DFT results

Q: What does r²SCAN give for MnFe₃Co₂Rh₂ (Pn3̄m)?
A: The strain at the best match to InP(001) that keeps its symmetry is 0.5 %, the smallest cell that fits InP(001) within 2% is 35 Å², the strain at the best simple match to InP(001) that keeps its symmetry is 0.5 % and the strain at the best simple match to InP(001) is 0.5 %.